hafnium on the silicon site near the HfO₂/silicon(001) interface (0.4 Å into the amorphous HfO2 from interface 2, the lower (001) face of Si against HfO2, at a site bonded to 2 O + 2 Si) was studied in TASK (remark: one site in one model; one charge is only metastable; includes a wider rearrangement of the stack; not converged with the cell's size; the same calculation in HSE06 missed its lab check), where its E(+2/+1) − E_V, with E_V of Si equals -0.23 eV.
O vacancy close to the Si(001)/SiO₂ interface (3.1 Å into the amorphous SiO2 from interface 2, at a site bonded to 2 Si) was studied in r2SCAN meta-GGA (remark: one site in one model; one charge is only metastable; the carrier is trapped on other atoms nearby; its rebonding leaves an atom further out short of a bond; the defect moves or rebonds away from this site; the same calculation in HSE06 missed its lab check), where its E(+1/0) − E_V, with E_V of Si equals -1.43 eV.
interstitial O near the interface of HfO2/SiO2 on Si(001) (2.7 Å into the amorphous SiO2 from interface 2, the first interface of SiO2 with HfO2, bonded to 2 Si at charge -1, bonded to 2 Si at charge -2) was studied in r2SCAN meta-GGA (remark: one site in one model; its rebonding leaves an atom further out short of a bond; not converged with the cell's size; the same calculation in HSE06 missed its lab check), where its E(-1/-2) − E_V, with E_V of Si equals 0.67 eV.